Formula & Functional & Remark & Rate constant k(25 °C) per path for descent of the step by hopping [s⁻¹] & Rate constant k(100 °C) per path for descent of the step by hopping [s⁻¹] & Rate constant k(250 °C) per path for descent of the step by hopping [s⁻¹] & Rate constant k(400 °C) per path for descent of the step by hopping [s⁻¹] \\
\hline
single Rh atom adsorbed at an A-type, square-microfaceted step of Os(0001) & transition-state theory on r²SCAN+rVV10 & this method missed its lab check on barriers & 0.85 & 280 & 210000 & 8.2e+06 \\
single W adatom at a close-packed step of Ir(100) & transition-state theory on r²SCAN+rVV10 & this method missed its lab check on barriers; the adatom is metastable, as it's lower once it enters or rearranges the surface & 8.8e-24 & 1.2e-16 & 1.6e-08 & 0.00051 \\
single Mg adatom at a triangular-microfacet step edge (B step) on the (111) face of Pt & transition-state theory on RPBE with PBEsol's prefactor & the same calculation in r2SCAN+rVV10 missed its lab check on barriers; the program warned about an electronic state & 200000 & 5.7e+06 & 2.5e+08 & 2.1e+09 \\
a single Fe adatom at a close-packed step of Cu(100) & transition-state theory on RPBE with r²SCAN+rVV10's prefactor & the same calculation in r2SCAN+rVV10 missed its lab check on barriers & 0.059 & 37 & 57000 & 3.3e+06 \\
a single Ag adatom at a close-packed step of Ni(100) & transition-state theory on RPBE & the same calculation in r2SCAN+rVV10 missed its lab check on barriers & 15000 & 640000 & 4.7e+07 & 5.1e+08 \\
single Zn adatom at a triangular-microfacet step edge (B step) on the (0001) face of Ru & transition-state theory on PBEsol & the same calculation in r2SCAN+rVV10 missed its lab check on barriers & 36000 & 1.4e+06 & 8.6e+07 & 8.6e+08 \\
single Zn adatom at a triangular-microfacet step edge (B step) on the (111) face of Ag & transition-state theory on r²SCAN+rVV10 & this method missed its lab check on barriers; a lower route may have been missed & 1.2e+09 & 5.4e+09 & 3e+10 & 7.6e+10 \\
single In adatom at a close-packed step of Au(100) & transition-state theory on PBEsol with r²SCAN+rVV10's prefactor & the same calculation in r2SCAN+rVV10 missed its lab check on barriers & 1900 & 130000 & 1.6e+07 & 2.3e+08 \\